Calculated properties

At the N12 level, a V_P (q = 0) center (site 3 of 5) in In2Al3P5 (Cm) (30-atom cell) (remark: doubtful) shows a net spin moment of the cell of 0.219 μB and a largest spin moment on one atom of 0.019 μB.